Calculated properties

compound  space group  case  functional  remark  formation energy [eV]
AgBiS2  R-3m  neutral Ag vacancy, 28-atom cell, from the pure elements  PBE  doubtful: it includes the strain energy of another functional's geometry  0.04